Zr (zirconium) (P63/mmc, No. 194), diffusion of interstitial B, at the highest-energy saddle point for 3D diffusion, B coordinated by 6 Zr by r2SCAN => shortest boron-zirconium distance 2.23 Å, shortest distance from B to any Zr site of the undistorted host lattice 1.68 Å, B jump distance 1.79 Å